Simulation summary

a-InGaO (In:Ga = 1:2), O atom (bonded to 2 In and 1 Ga; 2.91 Å from the defect) at an O vacancy (charge 0; the missing O was bonded to 2 In and 1 Ga; nearest metals Ga at 1.5 Å, In at 1.8 Å, In at 2.3 Å, Ga at 3.4 Å and Ga at 3.4 Å) by HSE06 on r2SCAN geometries (remark: such values missed their lab check; a learned potential made the glass) => ¹⁷O C_Q 6.04 MHz
rutile SnO2 (space group P42/mnm), Cr on Sn's site, charge 0, spin 1, about D2h symmetry, nucleus: Sn with 6 O at 2.05 to 2.11 Å, 3.68 Å from the atom with the most spin, mean of 4 alike by DD-PBE0 on HSE06 geometries => ∫(ρ↑ − ρ↓) dV over the atom's Voronoi cell 0.002 electrons
hydroxylated alpha-Al2O3 (0001) carrying 15.3 × 10¹⁴ bridging OH/cm², band of the rock of CH3 bonded to C (mixed with the C-C stretch of CH3 bonded to C; 2 modes per cell) at the reacting site after the step O-H* + Ru(EtCp)2 → O-Ru(EtCp)* + EtCpH, cell area 1.4 nm² by GGA-PBEsol (remark: not checked against measurements; the product may have lower forms) => per-cell infrared absorption intensity for light polarized normal to the surface 1.3 km/mol
(110) surface of MgF2, ligand transfer F* + SnCl4 → Cl* + SnFCl3, which hands Cl to a top Mg atom (originally bonded to 5 F), 1.58 nm² surface cell by r2SCAN+rVV10 => ΔZPE of adsorption before reaction 0.03 eV
reaction Rh(acac)(cod)* → Rh(cod)* + acac* on Rh(111) precovered with 2.5 CH3 per nm², 1.57 nm² cell, acac: acetylacetonate, cod: 1,5-cyclooctadiene by harmonic transition-state theory on rev-vdW-DF2 (remark: this method missed its lab check on clean surfaces' barriers; the layer rearranges into a higher form than its reference, and a lower one may exist; the search may have missed a lower arrangement of the layer; DFT didn't follow the whole path; may be too fast, as any rise to the separated fragments isn't counted) => base-10 logarithm of the forward reaction rate constant in s⁻¹ at 200 °C 8.3, base-10 logarithm of the forward reaction rate constant in s⁻¹ at 300 °C 9.2, base-10 logarithm of the forward reaction rate constant in s⁻¹ at 400 °C 9.9
a-GaZnO (Ga:Zn = 2:1), Ga atom (bonded to 4 O; 3.01 Å from the defect) at interstitial H (charge -1; as H on metal; nearest metals Zn at 1.7 Å, Ga at 1.7 Å, Ga at 2.8 Å, Ga at 3.0 Å and Ga at 3.4 Å) by LAK on r2SCAN geometries (remark: such values missed their lab check; a learned potential made the glass; usually not the lowest form at this charge; the sign means little, as η is near 1) => NQCC C_Q for Ga-71 8.4 MHz
O vacancy near the interface of amorphous SiO2 on single-layer MoS2, 8.0 Å into the amorphous SiO2 from interface 1, total charge 0, reaction: Si-Si + a free H atom → Si• + H-Si, or a bridge of H by RPBE (remark: one path at one site in one model; may include a change elsewhere in the stack; the start is hardly a minimum; not checked against measurements) => activation barrier in the forward direction 0.00 eV, reaction energy, ΔE -2.03 eV
Si0.5Ge0.5(100) (2×1), H-capped on every dimer atom, with 0.8 nm⁻² of the H exchanged for F, recoil ejection of SiF from the surface, Si at z_top − 1.57 Å (z_top = highest atom), SiF kicked as one unit along the outward normal, bonded to the surface via 2 Si-Si and 1 Si-Ge, A = 1.22 nm², T = 0 K, 8.598 eV recoil, single trajectory by r2SCAN molecular dynamics => z(97.3 fs) − z(0) for SiF 3.52 angstrom, z(119.8 fs) − z(0) for SiF 4.02 angstrom, z(143.8 fs) − z(0) for SiF 4.52 angstrom
Ru(cyclohexa-1,3-diene)(CO)_ads → Ru(CO)_ads + cyclohexa-1,3-diene_ads on the (0001) facet of ruthenium, chd: 1,3-cyclohexadiene by harmonic transition-state theory on optB88-vdW//rev-vdW-DF2 (remark: the same calculation in rev-vdW-DF2 missed its lab check on barriers; an adsorbate's ring lies on the surface, and has nearly left its metal; close to its periodic image, so may depend on the cell's size; DFT didn't follow the whole path) => base-10 logarithm of the forward reaction rate constant in s⁻¹ at 200 °C 4.8, base-10 logarithm of the forward reaction rate constant in s⁻¹ at 300 °C 6.2, base-10 logarithm of the forward reaction rate constant in s⁻¹ at 400 °C 7.2
cubic Y2O3, nitrogen–vacancy complex (N_O–Vac_Y), charge 0, spin 1, on the Y site with 6 O at a mean 2.28 Å, about C1 symmetry, nucleus: Y with 6 O at 2.18 to 2.63 Å, 3.42 Å from the atom with the most spin, mean of 2 alike by HSE (remark: the isotropic part lacks core polarization) => ⁸⁹Y principal hyperfine coupling constant (smallest in magnitude) -2.71 MHz, yttrium-89 principal hyperfine coupling of intermediate magnitude -2.74 MHz, ⁸⁹Y principal hyperfine coupling constant (largest in magnitude) -4.31 MHz
perovskite BaZrO3 with 1 Nb for Zr and 1 N for O in 8 formula units, lowest arrangement found, stress-free, space group P4, pseudocubic axes a ≤ b ≤ c by r2SCAN+rVV10 (remark: this method missed its lab check) => polar soft-mode frequency ωSM along a 112 cm-1, soft-mode frequency (E ∥ b) 112 cm-1, soft phonon frequency for polarization along c 117 cm-1, soft-mode fraction of the ionic dielectric constant along a 0.44, fraction of the b-axis ionic permittivity due to the soft mode 0.44, proportion of the ionic dielectric response along c arising from the soft phonon 0.46
InGaZnO4 (space group No. 10), gallium–zinc complex (Ga_Zn–Zn_Ga), no cation disorder, net spin moment 1 μB in charge state +1 and 0 μB in charge state 0, charge state +1 being a metastable configuration by DD-r2SCAN + one-dimensional multiphonon theory with HSE06 coupling (remark: from an extrapolated curve; near or past the s-wave limit, so it only shows fast capture; such values missed their lab check badly, and real capture can be far faster) => σp (direct multiphonon, 300 K, q = 0) 2.1e-14 cm²
SiH4 adsorbed on Si-terminated IrSi(011) (axes b < a < c) precovered with 8.9 Cl per nm², surface cell area 1.57 nm² by RPBE//rev-vdW-DF2 (remark: the same calculation in rev-vdW-DF2 missed its lab check on clean surfaces; an adsorbed state may be short-lived) => change in adsorption energy relative to the clean surface (positive = weaker binding) -0.05 eV
splitting of surface-bound SiH2I2 into adsorbed SiH2I and one iodine adatom on the silicon-terminated (110) face of Mo3Si precovered with 7.4 bromine atoms per square nanometer, surface cell area 1.35 nm² by rev-vdW-DF2 (remark: not checked against measurements; the layer rearranges into a higher form than its reference, and a lower one may exist) => reaction energy with each species adsorbed separately 0.99 eV
hydroxylated monoclinic ZrO2(-111) surface bearing 4.5 bridging OH per nm², reaction O-H* + MgCp2 → O-Mg(C5H5)* + CpH (first ligand exchange), 1.33 nm² supercell by RPBE//r2SCAN+rVV10 (remark: r2SCAN+rVV10 missed its lab check on barriers; a higher saddle may lie on the way) => energy of the activated complex with the isolated reactants taken as zero 1.01 eV, reverse activation barrier Ea,r with respect to the adsorbed products 0.54 eV
a Si vacancy near the interface of Si3N4 on Si(001), 9.3 Å into the Si from interface 1, at a site bonded to 4 Si, Fermi level at the VBM of Si, against Si by HISS (remark: one site in one model; not checked against measurements) => formation energy of the +2 charge state 4.16 eV, formation energy of the +1 charge state 4.13 eV
bilayer of GaSe-type Ga2SSe (S-Ga-Ga-Se from the bottom) on GaSe midway between AbbA BccB and AbbA CaaC stacking, stacking sequence read from the bottom up, capital letters denote anions, lattice-matched by strain by rev-vdW-DF2 (remark: not checked against measurements) => potential step (top vacuum minus bottom vacuum) 247.7 mV
a-InGaO (In:Ga = 1:1), Ga atom (bonded to 5 O; 3.93 Å from the defect) at an O vacancy holding two H (charge 0; as two H on metals; the missing O was bonded to 2 In and 1 Ga; nearest metals Ga at 1.7 Å, In at 2.2 Å, In at 2.2 Å, In at 3.6 Å and Ga at 3.7 Å) by r²SCAN (remark: not checked against measurements; a learned potential made the glass; with the core hole its sign may differ) => initial-state Ga 1s binding energy relative to the average for gallium in the defect-free film 0.11 eV, defect-induced initial-state shift in the Ga 1s binding energy of the same atom 0.01 eV
perovskite BaZrO3 with 2 Sc substituting for Zr and 1 O vacancy per 8 formula units, energetically lowest arrangement found, zero-stress geometry, Amm2, pseudocubic a ≤ b ≤ c (a shortest, c longest) by GGA-PBEsol (remark: the same calculation in PBEsol on the r2SCAN+rVV10 structure missed its lab check; its symmetry isn't settled) => electronic contribution to the permittivity along a 4.85, ε^∞_bb 4.85, ε^∞_cc 4.80
pristine (001) facet of m-HfO2, Hf atom (bonded to 3 N and 5 C, and to 2 O of the surface) of intact adsorbed HfCp(NMe2)3, adsorbed at a surface density of 0.95 × 10¹⁴ per cm² by HSE06 ΔSCF on r2SCAN+rVV10 geometries (remark: its lab check passed, but had no case like this; the surface is metastable, as it has a lower form; partly dissociated, with a bond stretched by over 18%; its calibration, in a metal, may not carry over; a bond of the surface opens; less sure for a transition metal in a compound) => Hf 4f7/2 core-level binding energy (CLBE, from the surface's pre-adsorption vacuum level, aligned to one measured peak) 21.30 eV
wurtzite-structure AlN containing 12.5 at.% beryllium and 12.5 at.% titanium relative to total cations, zero stress, single Al36Be6Ti6N48 SQS, homogeneous polarization switching via the nonpolar h-BN-like phase by r2SCAN+rVV10 => V/N_cation at the transition state 19.39 Å3, ratio of lattice constants c/a at the transition state 1.280, calculated bandgap (at the transition state) 1.18 eV
bare (10-10) surface of GaN, ordered monolayer of the amine C8H19N (R-NH2 → RNH2*, R = octyl), coverage 3.04 molecules nm⁻², 1 per surface cell by rev-vdW-DF2 (remark: not checked against measurements; protons moved, so the layer isn't quite the equation's product) => ΔE_rxn per molecule (vs uncoated surface + gas, negative if favourable) -2.68 eV, SAM formation energy per area vs the unfunctionalized surface and gas-phase precursor (favorable when negative) -8.1 eV/nm²
Sn-doped t-Hf0.5Zr0.5O2 (P42/nmc, 6.25% Sn on cation sites), -2% biaxial strain relative to the polar phase's (111) plane, lowest-energy orientation for this phase, one Hf15Zr15Sn2O64 SQS cell by r2SCAN+rVV10 (remark: the tetragonal cell is distorted, and is tetragonal only on average) => crystallographic density 8.058 g/cm^3, effective polar phonon frequency ω_eff 244 cm-1
anatase TiO2 (space group I41/amd), Y on Ti's site, charge 0, spin 1/2, about C2v symmetry, nucleus: O with 2 Ti at 2.14 Å and 1 Y at 2.33 Å, with the most spin by HSE (remark: a lower, rearranged state exists) => ¹⁷O HFC principal value Aii (lowest in magnitude) 80.7 MHz, intermediate-magnitude principal value of the ¹⁷O hyperfine tensor 83.5 MHz, largest-magnitude principal value of the ¹⁷O hyperfine tensor -310 MHz, A_iso^core(¹⁷O) 112 MHz